Formula, Symmetry, Case, Method, Remark, Result
VTe2, "P-3m1, No. 164", "vanadium-site platinum (Pt(V)), 1 of 9 replaced", rVV10, -, "near-Fermi-level density of states (DOS, window half-width ≈ 0.4 eV) 0.723 states/eV per atom; spin polarization P close to the Fermi level 48.57 %; net spin magnetic moment per cell 10.48 μB; maximum local spin moment 1.469 μB"
Zn6Cr, "I4/mmm, No. 139", "zinc-site indium (In(Zn)) (site 1 of 2), 1 of 24 replaced", vdW-DF-cx, -, "near-Fermi-level density of states (DOS, window half-width ≈ 0.4 eV) 0.412 states/eV per atom; spin polarization P close to the Fermi level -6.72 %; net spin magnetic moment per cell 0.398 μB; maximum local spin moment 1.331 μB"
As9Se2S4, "P-1, No. 2", -, LDA, -, "near-Fermi-level density of states (DOS, window half-width ≈ 0.4 eV) 0.409 states/eV per atom"
In2TaNbN4, P-6m2, -, WC, -, "near-Fermi-level density of states (DOS, window half-width ≈ 0.4 eV) 0.089 states/eV per atom"
Mo3Al2C, P4132, "Zr substituting for Mo, 1 in 12", LDA, -, "near-Fermi-level density of states (DOS, window half-width ≈ 0.4 eV) 0.598 states/eV per atom"
Hf2STe3, "Pm, No. 6", "tellurium-site antimony (Sb(Te)) (site 2 of 3), 1 of 12 replaced", HSE06+D3(BJ), -, "near-Fermi-level density of states (DOS, window half-width ≈ 0.4 eV) 0.192 states/eV per atom"
Ge2SiC, "Pm, No. 6", -, PBEsol, "doubtful: the average over energy may be far from the value at the Fermi level itself, and can even change the other way", "near-Fermi-level density of states (DOS, window half-width ≈ 0.4 eV) 0.108 states/eV per atom"
PdIr3Ca2Ge4, "P-4m2, No. 115", -, r2SCAN+SOC, -, "near-Fermi-level density of states (DOS, window half-width ≈ 0.4 eV) 0.496 states/eV per atom"